cubic O$_3$Y$_2$ [Ia$\bar{3}$], point defect Al$_{Y}$, charge +1, C1 but nearly C2 symmetry, local vibrational mode: the only one, mainly a stretch of O-Al by r2SCAN (remark: may lie within the host's longitudinal optical band) -> share of the mode's kinetic energy (on an O 1.83 Å from the defect's Al) 0.44, share of the mode's kinetic energy (on the defect's Al) 0.16, share of the mode's kinetic energy (on a nearby O) 0.08, share of the mode's kinetic energy (on an O 1.84 Å from the defect's Al) 0.02
2H-MoS$_2$, N$_{S}$–Cl$_{S}$ complex, 2H polytype, at the measured lattice, charge -1, Cs symmetry, local vibrational mode: the 3rd highest of 4 by r2SCAN -> isotope shift of the harmonic wavenumber (¹⁵N in place of ¹⁴N at the defect's N) -15.7 cm-1
CSi [F$\bar{4}$3m], N_Si substitutional defect in the Si core of a pure-edge Lomer dislocation, Burgers vector 1/2⟨110⟩, line along ⟨110⟩, glide plane (001), core structure: 5/7 ring, one defect per 12.3 Å of line by HSE06 on r2SCAN geometries (remark: not checked against measurements; the crystal between the cell's cores is strongly sheared) -> most stable charge state (at the core, Fermi level at mid-gap) 1 e, most stable charge state (in the bulk, Fermi level at mid-gap) 1 e, transition level above the bulk valence band (+1/-1, at the core) 2.11 eV, transition level above the bulk valence band (+1/0, in the bulk) 1.86 eV, transition level above the bulk valence band (0/-1, in the bulk) 2.19 eV
gaseous ZrH3Cl, name: chlorotrihydridozirconium by G0W0@ωB97X-D3(BJ)//ωB97X-D3(BJ) (remark: not checked against measurements) -> binding energy of occupied level 1 (counted from the highest, with levels of like energy grouped) 11.2 eV, binding energy of occupied level 2 (counted from the highest, with levels of like energy grouped) 11.7 eV, binding energy of occupied level 3 (counted from the highest, with levels of like energy grouped) 12.6 eV, binding energy of occupied level 4 (counted from the highest, with levels of like energy grouped) 13.4 eV, binding energy of occupied level 5 (counted from the highest, with levels of like energy grouped) 24.8 eV, binding energy of occupied level 6 (counted from the highest, with levels of like energy grouped) 38.3 eV
polar Pca2₁ ZrO$_2$ with cation-site fractions of 9.38% Sc and 9.38% V, stress-free, one quasi-random Zr26Sc3V3O64 cell, uniform polarization reversal with oxygen crossing the cation planes, through Pbcm by r2SCAN (remark: not checked against measurements) -> switching barrier 122.2 meV per formula unit, energy of the reversed state relative to the start, with the dopants left in place -0.9 meV per formula unit, spontaneous polarization (half the charge switched along c) 79.1 μC/cm²
amorphous In-Zn oxide (In:Zn = 1:3), O atom (of a hydroxyl; neighbours Zn at 1.94 Å (which has 4 O), In at 2.07 Å (6 O); H at 1.001 Å; 1.0 Å from the defect) at interstitial H (charge +1; as a hydroxyl; nearest metals Zn at 2.4 Å, Zn at 2.5 Å, In at 2.6 Å, In at 2.9 Å and Zn at 2.9 Å) by r2SCAN with a full core hole (remark: such values missed their lab check; a learned potential made the glass; includes a lasting rearrangement of the glass) -> shift of the onset of the O K-edge absorption (relative to the same atom without the defect) 1.85 eV, shift of the centroid of the O K-edge absorption (relative to the same atom without the defect) 1.01 eV
bare InAs(110) surface, reaction GeH4(g) → GeH3* + H* (dissociative adsorption; GeH3 goes to the In atom and H to the As atom) at two bonded surface atoms (bare In and bare As), 1.57 nm² cell by r2SCAN+rVV10 -> Ge-In distance at the transition state (a bond that the reaction forms) 2.83 Å, H-As distance at the transition state (a bond that the reaction forms) 1.88 Å, Ge-H distance at the transition state (a bond that the reaction breaks) 1.96 Å, lower bound on the transition state's imaginary frequency 849 cm-1
Ge-I, F$_{i}$–S$_{Ge}$ complex, at the measured lattice, charge -1, atom: Ge with 1 F at 1.85 Å and 3 Ge at 2.42 to 2.47 Å, 1.8 Å from the defect by PBEsol ΔSCF on r2SCAN geometries (remark: such values missed their lab check; one k-point can split like atoms by about 0.3 eV) -> core-level Ge 2p binding-energy shift (relative to the perfect crystal) 0.25 eV